First-principles data

compound; space group; case; functional; result
TiIrCuAl5; P3m1, No. 156; (0001) in-plane biaxial strain of +3%; PET-OMAD-S (machine-learned potential); "energy relative to the unstrained structure 20.51 meV/atom; average in-plane stress (σ_xx + σ_yy)/2 (tensile > 0) 6.958 GPa"
VPd2; Immm, No. 71; (010) in-plane biaxial strain of +1%; PET-MAD-S 1.6 (machine-learned potential); "energy relative to the unstrained structure 1.380 meV/atom; average in-plane stress (σ_xx + σ_yy)/2 (tensile > 0) 1.596 GPa"
fluorite-type titanium dihydride; -; uniaxial ε_[110] = +2%, ε_⊥ = 0; PET-MAD-S 1.6 (machine-learned potential); "energy relative to the unstrained structure 1.459 meV/atom; applied uniaxial stress (σ > 0 for tension) 3.264 GPa"
La3NbO7; Cmcm, No. 63; +3.6% shear deformation between [001] and [100]; SevenNet-l3i5 (machine-learned potential); "energy relative to the unstrained structure 4.794 meV/atom; tangential stress 2.784 GPa"
CsRbNa2Cd2O4; C2, No. 5; (001) in-plane biaxial strain of -1.2%; PET-OMat-S (machine-learned potential); "energy relative to the unstrained structure 1.166 meV/atom; average in-plane stress (σ_xx + σ_yy)/2 (tensile > 0) -0.803 GPa"
InAlAs2; P3m1, No. 156; (11-20) in-plane biaxial strain of -2%; r2SCAN; "energy relative to the unstrained structure 8.464 meV/atom; average in-plane stress (σ_xx + σ_yy)/2 (tensile > 0) -2.666 GPa"
Cr3WTi2C6; C2/m, No. 12; -4.5% [010] uniaxial strain; PET-OMat-S (machine-learned potential); "energy relative to the unstrained structure 24.52 meV/atom; applied uniaxial stress (σ > 0 for tension) -18.70 GPa"
h-TiAl2; -; +4.5% shear deformation between [001] and [010]; MEAM (force field); "energy relative to the unstrained structure 7.338 meV/atom; tangential stress 3.179 GPa"
Ti4InN2S; P-6m2, No. 187; (11-20) in-plane biaxial strain of +2.4%; PET-OMat-S (machine-learned potential); "energy relative to the unstrained structure 13.27 meV/atom; average in-plane stress (σ_xx + σ_yy)/2 (tensile > 0) 6.349 GPa"
6H-Ba4Ta2O9; P63/m, No. 176; +2.4% [1-100] uniaxial strain; SevenNet-l3i5 (machine-learned potential); "energy relative to the unstrained structure 2.853 meV/atom; applied uniaxial stress (σ > 0 for tension) 2.085 GPa"
Lu2S3; R-3m; +2% biaxial strain in the (0001) plane, other dimensions held; MACE-MPA-0+D3(BJ) (machine-learned potential); "energy relative to the unstrained structure 6.990 meV/atom; average in-plane stress (σ_xx + σ_yy)/2 (tensile > 0) 2.209 GPa"
Cd2Hg2S3Se; Pm; -2.25% biaxial strain in the (010) plane; PET-MAD-S 1.6 (machine-learned potential); "energy relative to the unstrained structure 6.181 meV/atom; average in-plane stress (σ_xx + σ_yy)/2 (tensile > 0) -1.669 GPa"
delafossite PdCoO2; -; +1% [0001] uniaxial strain; MACE-MPA-0 (machine-learned potential); "energy relative to the unstrained structure 0.988 meV/atom; applied uniaxial stress (σ > 0 for tension) 2.759 GPa"
PtFe15; Pm-3m, No. 221; +1% [001] uniaxial strain; MACE-MPA-0 (machine-learned potential); "energy relative to the unstrained structure 0.504 meV/atom; applied uniaxial stress (σ > 0 for tension) 1.305 GPa"
β-BaCu2S2; -; +0.75% [110] uniaxial strain; PET-MAD-S 1.6 (machine-learned potential); "energy relative to the unstrained structure 0.259 meV/atom; applied uniaxial stress (σ > 0 for tension) 0.552 GPa"
scandium(III) telluride (Sc2Te3); Fddd, No. 70; (100) in-plane biaxial strain of +1.5%; PBEsol; "energy relative to the unstrained structure 3.165 meV/atom; average in-plane stress (σ_xx + σ_yy)/2 (tensile > 0) 1.155 GPa"
Ba4CaTe5; R-3m, No. 166; (0001) in-plane biaxial strain of +1.5%; PBEsol; "energy relative to the unstrained structure 2.516 meV/atom; average in-plane stress (σ_xx + σ_yy)/2 (tensile > 0) 0.692 GPa"
Ti2P2O9; P21/c; +1.6% uniaxial strain along [010], other dimensions held; r2SCAN; "energy relative to the unstrained structure 1.084 meV/atom; applied uniaxial stress (σ > 0 for tension) 1.468 GPa"
Fr2ZnCdAs2; P-6m2, No. 187; (0001) in-plane biaxial strain of +1%; PET-MAD-S 1.6 (machine-learned potential); "energy relative to the unstrained structure 1.856 meV/atom; average in-plane stress (σ_xx + σ_yy)/2 (tensile > 0) 0.844 GPa"
beta-plutonium(III) oxide; -; +1.2% [11-20] uniaxial strain; MACE-MPA-0 (machine-learned potential); "energy relative to the unstrained structure 0.537 meV/atom; applied uniaxial stress (σ > 0 for tension) 0.980 GPa"
In4Al3NAs6; R3m, No. 160; (0001) in-plane biaxial strain of +3%; PET-OMAD-S+D3(BJ) (machine-learned potential); "energy relative to the unstrained structure 16.44 meV/atom; average in-plane stress (σ_xx + σ_yy)/2 (tensile > 0) 3.673 GPa"
MgZnHg2Te4; I-42m, No. 121; (001) in-plane biaxial strain of +1%; r2SCAN; "energy relative to the unstrained structure 0.868 meV/atom; average in-plane stress (σ_xx + σ_yy)/2 (tensile > 0) 0.429 GPa"
Hf2CN4; P-3m1, No. 164; (0001) in-plane biaxial strain of +2%; LDA; "energy relative to the unstrained structure 8.792 meV/atom; average in-plane stress (σ_xx + σ_yy)/2 (tensile > 0) 6.283 GPa"
PbCdSTe; R3m, No. 160; (0001) in-plane biaxial strain of -3%; MACE-MPA-0 (machine-learned potential); "energy relative to the unstrained structure 10.28 meV/atom; average in-plane stress (σ_xx + σ_yy)/2 (tensile > 0) -1.969 GPa"
LaAlTeSe; Pm, No. 6; -2.25% [010] uniaxial strain; PBEsol; "energy relative to the unstrained structure 3.065 meV/atom; applied uniaxial stress (σ > 0 for tension) -1.655 GPa"
La4CoBiSb; Amm2, No. 38; -1.5% [100] uniaxial strain; MACE-MPA-0 (machine-learned potential); "energy relative to the unstrained structure 1.418 meV/atom; applied uniaxial stress (σ > 0 for tension) -1.046 GPa"
Sr2Zn3Al5; P-4m2, No. 115; (110) in-plane biaxial strain of +1.5%; r2SCAN-L; "energy relative to the unstrained structure 2.587 meV/atom; average in-plane stress (σ_xx + σ_yy)/2 (tensile > 0) 1.639 GPa"
V2InO6; C2/m, No. 12; (001) in-plane biaxial strain of +0.75%; PET-OMat-S (machine-learned potential); "energy relative to the unstrained structure 1.128 meV/atom; average in-plane stress (σ_xx + σ_yy)/2 (tensile > 0) 1.989 GPa"
Ga3AlN2As2; Pm, No. 6; (001) in-plane biaxial strain of +1%; PET-OMat-S (machine-learned potential); "energy relative to the unstrained structure 1.733 meV/atom; average in-plane stress (σ_xx + σ_yy)/2 (tensile > 0) 1.660 GPa"
A15 niobium stannide; -; (110) in-plane biaxial strain of -1%; PET-OMat-S (machine-learned potential); "energy relative to the unstrained structure 1.692 meV/atom; average in-plane stress (σ_xx + σ_yy)/2 (tensile > 0) -1.594 GPa"
BaZnCd6; P4/mmm, No. 123; (110) in-plane biaxial strain of +2%; PET-MAD-S 1.6 (machine-learned potential); "energy relative to the unstrained structure 3.785 meV/atom; average in-plane stress (σ_xx + σ_yy)/2 (tensile > 0) 1.157 GPa"
Ca2Ni2O5; P4/mmm; +2.4% biaxial strain in the (110) plane; r2SCAN; "energy relative to the unstrained structure 11.44 meV/atom; average in-plane stress (σ_xx + σ_yy)/2 (tensile > 0) 6.733 GPa"